Calculated properties

CuBe18BSe20 (P-42m), species: Se by HSE06 => reaction energy for release of solid selenium 0.48 eV per Se atom, relative mass loss Δm/m0 for the first Se removal step 8.7 %